Task: estimate the HSE06 result for a (100)-oriented Cu2PdSc2 surface in I4/mmm (9.9 Å thin film).
Answer: computed bandgap 0.0 eV

Q: What does HSE06+D3(BJ) give for a two-dimensional (2D) nanosheet of NbS2 in R3m (1 layer thick)?
A: The computed bandgap is 0.0 eV.
In the lab, bulk NbS2 (phase not stated) shows a band gap of 0 eV (a metal, no gap).

Q: What does r2SCAN give for the (11-20) surface of Co4NiCu2 in R3m (6.1 Å film)?
A: The computed bandgap is 0.0 eV.

Q: What does HSE06 give for the (10-11) surface of Mo2Al in P-3m1 (11.0 Å film)?
A: The computed bandgap is 0.0 eV.